Compound & Symmetry & Case & Method & Remark & V/N [A^3/atom] \\
\hline
GeMnN2 & P3m1, no. 156 & (0001) in-plane biaxial strain of -2% & DFT (PBE) & not the ground state & 11.0 \\
GeSi7 & P-43m, no. 215 & - & DFT (PBE) & - & 20.9 \\